Calculated properties

crystal & system & functional & remark & result \\
\hline
monoclinic HfO$_2$ & $\mathrm{Br_{O}}$, charge -1, on the O site with 3 Hf at 2.04 to 2.14 Å, atom: Hf with 6 O at 2.12 to 2.32 Å and 1 Br at 2.49 Å, 2.5 Å from the defect & DFT-r2SCAN & - & net Bader charge on Hf in the ground state 2.15 e; Hf Bader charge variation ΔQ with respect to the perfect lattice -0.50 e \\
H/Ru(0001) (1 ML, fcc hollow) & Hf atom (in a molecule with no bond to the surface; bonded to 4 I) of intact adsorbed HfI4, surface coverage 0.99 nm⁻² & r²SCAN on r²SCAN+rVV10 geometries & - & Hf Bader charge (ground state) 1.92 e \\
amorphous InGaZnO$_4$ with 6.9 OH groups/nm² & Hf atom (in Cl2HHfO; bonded to O and 2 Cl, and to 3 O of the surface) of the adsorbed product of the step O-HfCl3* + H2O → O-HfCl2(OH)* + HCl (earlier: HfCl4 binds at O-H and loses Cl as HCl), surface coverage 0.86 nm⁻² & r²SCAN on r²SCAN+rVV10 geometries & one small patch, and a learned potential made the glass; the surface is metastable, as it has a lower form; the product may have lower forms & Hf Bader charge (ground state) 2.57 e; Bader charge of Hf with the core hole (hole charge included) 2.65 e; Bader electrons gained by the adsorbate upon core-hole creation (overestimates the charge transfer) 0.49 \\